Computed values

crystal & symmetry & system & functional & remark & surface formation energy [J m⁻²] \\
\hline
IrMn2 & I41/amd, #141 & (118) facet & r2SCAN & - & 2.2 \\
Pt8CrO4(SO4)7 & P-4 & (100) surface, no spin & r2SCAN & may be polar & 0.8 \\
Sn5OsRu8ReTa3Lu2 & P1, #1 & (2-12) facet & r2SCAN & - & 2.1 \\
KFeO2 & Cc & (010) surface & r2SCAN & - & 0.6 \\
Co16WTi7Si8 & Fm-3m, #225 & (111) facet & r2SCAN & - & 2.7 \\
BiMg2I & I-42d, #122 & (101) facet & r²SCAN+rVV10 & - & 0.3 \\
spinel V3O4 & - & (100) facet & r2SCAN & may be polar & 1.5 \\
ThTe2I2 & P-1, #2 & (001) facet & r²SCAN+rVV10 & - & 0.1 \\
AlCoMn2C & P4/mmm, #123 & (111) facet & r2SCAN & - & 2.0 \\
InGd3O6 & R-3, #148 & (21-34) facet & r2SCAN & - & 1.2 \\
FeMn3NbHf & P63mc, #186 & (10-10) facet & r2SCAN & - & 2.3 \\
Cd2HgO3 & R-3m, #166 & (10-11) facet & r2SCAN & - & 0.7 \\
Mn6V3Nb & P4/mmm, #123 & (101) facet & r2SCAN & - & 2.1 \\
Nb4Mn6CoSi & P-3m1 & (11-20) surface, no spin & PBEsol & - & 3.2 \\
Ta2B2C & P-6m2, #187 & (10-11) facet & r2SCAN & - & 3.1 \\
NaSrP & P-62m & (11-22) surface & r2SCAN & perhaps lowered by a distortion & 0.8 \\